CuF2 (Pca21)
functional: r2SCAN+rVV10
magnetic moment: 0.00 Bohr magnetons per atom

Cs2Ag3HfF12 (R-3m)
functional: DFT (r2SCAN)
calculated energy band gap: 0.64 eV